Computed values

the aqueous cleavage of the B-O bond of B(OH)2-OSi(OH)3 (a cluster model of borosilicate glass) by acetic acid, 3 further explicit waters, etchant at 1 mol/L, associative path by r2SCAN-D4/SMD//B3LYP-D4 (remark: this method missed its lab check; the change with temperature is unreliable) → log10 of the Eyring rate constant per bond (s⁻¹) at 80 °C and 1 M etchant 2.6
brookite-type TiO2 with 2 Dy on the Ti sublattice and 1 vacancy on the O sublattice per 16 formula units, lowest-energy configuration found, zero stress by HSE06 on r2SCAN+rVV10 geometries (remark: the same calculation in r2SCAN+rVV10 missed its lab check; the rutile cell is partly reconstructed; the rutile cell can't hold a distortion that may lower it; the brookite cell is partly reconstructed; these methods wrongly put other TiO2 phases below rutile; the brookite cell's phonons weren't tested) → relative energy (rutile = 0) -67.8 meV per formula unit
amorphous In-Ga-Zn-O (In:Ga:Zn = 5:1:6), In atom (bonded to 6 O; 3.83 Å from the defect) at interstitial H (charge -1; as H on metal; nearest metals Zn at 1.7 Å, Zn at 1.8 Å, Zn at 2.7 Å, Zn at 3.1 Å and Zn at 3.2 Å) by r2SCAN (remark: not checked against measurements; a learned potential made the glass; usually not the lowest form at this charge; without the cell's charged background, about 0.2 eV higher per unit of positive charge; with the core hole its sign may differ) → initial-state contribution to the In 1s binding energy shift from the average over In atoms in the defect-free film -0.56 eV, initial-state In 1s core-level binding energy shift relative to the same atom in the defect-free structure -0.08 eV
gaseous As(OEt)3, name: triethoxyarsine by ωB97X-D3(BJ) → ZPE correction 5.809 eV